First-principles data

formula	case	method	remark	result
vacuum-separated Hf0.5Zr0.5O2 (011) slab containing 8 cation layers and constructed from the monoclinic structure (space group P21/c)	ordering: alternating Hf/Zr planes, surface substitution: O → 2 F, substitutions per face per cell: 1, cell area: 38 Å²	r²SCAN+rVV10	not checked against measurements; the k-mesh can miss a band edge	electron affinity (from the bulk band edge, face with the higher vacuum level) 4.00 eV; electron affinity (from the bulk band edge, face with the lower vacuum level) 3.97 eV
isolated neutral S–Cs atom pair	most stable electronic state found within the spin-unrestricted approach	scalar-relativistic PBE0	unlike r2SCAN's	net number of unpaired spins (0.25 Å apart) 5; net number of unpaired spins (0.35 Å apart) 1